* zinc-blende InP (F-43m, cubic): GGA-PBEsol single-crystal elastic constant C44 42.71 GPa, Voigt-Reuss-Hill Poisson ratio ν_VRH 0.293, empirical Vickers hardness estimate 4.838 GPa, longitudinal sound speed in the polycrystalline material 4.792 km/s, polycrystalline transverse sound velocity 2.594 km/s, Debye temperature from elastic wave velocities 293.1 K; vs lab value: C44 = 46 GPa (cubic ZnS structure), Poisson's ratio = 0.369 (zincblende, 300 K, stress and strain within {111} plane; derived from measured elastic constants, ultrasonic wave velocity), Knoop hardness = 535 kgf/mm² (zincblende, 300 K), longitudinal speed of sound = 4.99 km/s, transverse speed of sound = 3.1 km/s, Debye temperature = 424 K (zincblende, 200 K, calorimetric)
* wurtzite InSb (P6₃mc, hexagonal), starting prototype: wurtzite: GGA-PBEsol polycrystalline transverse sound velocity 1.881 km/s, Debye temperature from elastic wave velocities 191.8 K; vs lab value: InSb (F-43m): transverse speed of sound = 1.91 km/s (293 K), Debye temperature = 202 K